{"formula": "Sc0.5Mn0.5S", "sg": "#225", "case": "random substitutional alloy", "xc": "r²SCAN", "average magnitude of the local Mn spin moment (atomic spheres) [Bohr magnetons]": 4.20, "average magnitude of the local Sc spin moment (atomic spheres) [Bohr magnetons]": 0.07}
{"formula": "Fe-Ni-Ga compound Fe2NiGa", "sg": "#216", "case": "(100) slab, terminated by half a layer of FeGa, with FeNi beneath", "xc": "r²SCAN", "direction-averaged surface stress (tensile positive) [N/m]": 3.1}
{"formula": "V2Te2O9", "sg": "#14", "case": "point defect Cl(O), Wyckoff 4e, fractional coordinates (0.19, 0.64, 0.95), defect formation energy minimized over allowed chemical potentials", "xc": "r2SCAN with HSE06 band edges", "ΔH_f (E_F = E_VBM + E_g/2) [eV]": 0.85}
{"formula": "ZnSeO4·H2O", "sg": "C2/c", "case": "(111) surface, ending in O over O", "xc": "r²SCAN", "surface energy [J m-2]": 0.42}
{"formula": "holmium hydride HoH2", "sg": "#225", "case": "(110) slab, HoH2-terminated, with HoH2 beneath", "xc": "r²SCAN", "surface energy [J m-2]": 1.28}
{"formula": "SrLaAgSe2S", "sg": "#63", "case": "point defect V(Se)", "xc": "r2SCAN+rVV10 with HSE06 band edges", "remark": "further charges may be stable", "number of unpaired electrons in the +2 charge state": 0.00, "number of unpaired electrons in the +1 charge state": 1, "number of unpaired electrons in the 0 charge state": 0.00}
{"formula": "2H-WSe2", "case": "Re(W)–Cl(Se) center", "xc": "r²SCAN", "(+2/+1) thermodynamic transition level above the valence band edge [eV]": 0.09, "(+1/0) thermodynamic transition level above the valence band edge [eV]": 0.57}
{"formula": "LuBiO3", "sg": "C2/c", "case": "(111) surface, ending in half a plane of O over Bi", "xc": "r²SCAN", "surface energy [J m-2]": 0.74}
{"formula": "Si", "case": "Te(Si)–Bi(Si) center", "xc": "r²SCAN", "minimum energy found with respect to the nearest pair for charge +3 and defect–defect distance 3.85 Å [eV]": -0.16, "minimum energy found with respect to the nearest pair for charge +3 and defect–defect distance 4.52 Å [eV]": -0.27, "minimum energy found with respect to the nearest pair for charge +3 and defect–defect distance 5.45 Å [eV]": -0.32}
{"formula": "zinc hafnium oxide Zn2HfO4", "sg": "#12", "case": "(201) slab, O-terminated, with Zn beneath", "xc": "r²SCAN", "surface relaxation Δz of the outer O atoms (relative to the slab center, outward positive) [Å]": 0.00}
{"formula": "BaCuSeF", "sg": "#129", "case": "point defect V(F)", "xc": "HSE", "(+1/0) thermodynamic transition level above the valence band edge [eV]": 1.72, "donor ionization energy (+1/0) [eV]": 0.83}
{"formula": "KHC2O4(010) surface", "sg": "#14", "case": "KO-terminated, with O beneath, from the bulk band edges", "xc": "HSE", "conduction band minimum below the vacuum level [eV]": 2.15}
{"formula": "magnesium zirconium oxide Mg6ZrO8", "sg": "#225", "case": "point defect Dy(Zr)", "xc": "r2SCAN with HSE06 band edges", "remark": "further charges may be stable; The perfect crystal gains by a distortion that a defect or a carrier set off in another calculation, so it is probably unstable at 0 K, and these numbers are for the undistorted form", "ZPL (e⁻ capture at q = 0) [eV]": 4.43, "lattice reorganization energy λ (e⁻ capture, initial q = 0) [eV]": 0.95, "⟨ħω⟩ (e⁻ capture, initial q = 0) [meV]": 62, "lower-bound Huang-Rhys factor for capture of an electron by the defect with charge 0": 15.3, "configuration-coordinate crossing-point barrier for electron capture by the 0 charge state [eV]": 3.16, "emission peak energy for radiative electron capture in charge state 0 [eV]": 3.47}
{"formula": "β-W", "case": "dilute solid solution of copper", "xc": "r²SCAN", "remark": "it replaces W", "ΔH_sol (elemental solute reference) [eV]": 1.18, "ΔV on adding the solute [Å³ per solute atom]": -4.9, "maximum binding energy between the solute and a neighbouring vacancy [eV]": 0.13}
{"formula": "BaNb2O3(PO4)2", "sg": "R-3c", "case": "(0001) surface, ending in half a plane of Ba over O, from the bulk band edges", "xc": "r²SCAN", "ionisation energy [eV]": 5.40}
{"formula": "Nd-Cu-Al compound NdCu4Al8", "sg": "#139", "case": "(100) slab, NdAl4-terminated, with Al beneath", "xc": "r²SCAN", "E_vac − E_F [eV]": 3.89}
{"formula": "Sc7V9O24", "sg": "P1", "case": "(10-1) surface, ending in O over VO, from the bulk band edges", "xc": "r2SCAN+U", "conduction band minimum below the vacuum level [eV]": 3.04}
{"formula": "Pt-Sn compound Pt2Sn3", "sg": "#194", "case": "dilute solid solution of manganese", "xc": "r²SCAN", "remark": "it replaces Sn; with a chemical potential of -0.13 eV for the replaced atom", "ΔH_sol (elemental solute reference) [eV]": -0.28}
{"formula": "gallium nitride GaN", "case": "Sn(Ga)–Mn(Ga) center", "xc": "HSE", "(+2/+1) thermodynamic transition level above the valence band edge [eV]": 0.43, "(+2/+1) thermodynamic transition level below the conduction band edge [eV]": 2.77, "(+1/0) thermodynamic transition level above the valence band edge [eV]": 1.21, "donor ionization energy (+1/0) [eV]": 1.99}
{"formula": "copper niobium oxide CuNbO3", "sg": "#14", "case": "point defect F(O), 4e site (0.25, 0.62, 0.01)", "xc": "r2SCAN with HSE06 band edges", "remark": "further charges may be stable", "donor ionization energy (+1/0) [eV]": 0.01}
{"formula": "C16H12MnN2O4(011) surface", "sg": "#2", "case": "NH-terminated, with H (out of CH), C, C, 2 C (out of C2H) and H beneath", "xc": "r2SCAN+rVV10", "filled surface-state level above E_v [eV]": 0.21, "direction-averaged surface stress (tensile positive) [N/m]": 0.4}
{"formula": "B6P", "sg": "#166", "xc": "r2SCAN with HSE06 band edges", "p-type doping limit above the VBM [eV]": -0.90, "depth of the n-type pinning level below E_C [eV]": 0.04}
{"formula": "Ca-Rh compound Ca13Rh2", "sg": "#2", "case": "(10-3) slab, terminated by Ca (out of Ca13Rh2), with Ca12Rh2 (out of Ca13Rh2) and Ca13Rh2 beneath", "xc": "r²SCAN", "E_vac − E_F [eV]": 2.76}
{"formula": "BaSi2O2N2", "sg": "#60", "case": "point defect La(Ba)", "xc": "r2SCAN with HSE06 band edges", "remark": "further charges may be stable", "number of unpaired electrons in the +1 charge state": 0.00, "number of unpaired electrons in the 0 charge state": 1}
{"formula": "Cu2ZnSiS4", "sg": "Pmn21", "case": "F on S's site, site 2a at 0 0.36 0.87", "xc": "r2SCAN with HSE06 band edges", "(+1/-1) thermodynamic transition level above the valence band edge [eV]": 1.82, "(+1/-1) thermodynamic transition level below the conduction band edge [eV]": 0.85}
{"formula": "Ac(NO3)(OH)2", "sg": "#4", "xc": "r2SCAN+rVV10", "distance to the convex hull [meV per atom]": 0.0, "E_coh per atom [eV per atom]": 4.75, "crystallographic density D_x [g cm⁻³]": 5.31, "DFT+SOC formation energy [eV per atom]": -1.688}
{"formula": "Y2(CN2)3", "sg": "R-3c", "case": "(11-20) surface, ending in CN2 (out of CN4) over 2 N (out of CN4) and 2 C, from the bulk band edges", "xc": "r²SCAN", "conduction band minimum below the vacuum level [eV]": 2.87}
{"formula": "corundum (Al2O3)", "case": "point defect Be(Al)", "xc": "HSE", "magnetic moment (q = +1) [Bohr magnetons]": 2, "magnetic moment (q = 0) [Bohr magnetons]": 1, "magnetic moment (q = -1) [Bohr magnetons]": 0}
{"formula": "orthorhombic Sr2ScGaO5", "case": "point defect N(O), Wyckoff position 4b at (0.25, 0.66, 0.34)", "xc": "DD-RSH-CAM", "acceptor ionization energy (0/-1) [eV]": 2.81, "(0/-1) thermodynamic transition level below the conduction band edge [eV]": 3.19}
{"formula": "lanthanum yttrium oxide LaY7O12", "sg": "#24", "case": "(111) slab, terminated by 3 O, with 3 O and 3 O beneath, from the bulk band edges", "xc": "HSE", "conduction band minimum below the vacuum level [eV]": 1.18}
{"formula": "Ca3TeO6", "sg": "P21/c", "case": "(10-1) surface, ending in O over O, O and Ca, from the bulk band edges", "xc": "HSE", "ionisation energy [eV]": 7.43}
{"formula": "SrB4O7", "sg": "Pmn21", "xc": "r²SCAN", "distance to the convex hull [meV per atom]": 0.0, "E_coh per atom [eV per atom]": 6.69, "crystallographic density D_x [g cm⁻³]": 4.01, "measured": "density 4.01 g/cm³ (orthorhombic, single crystal)"}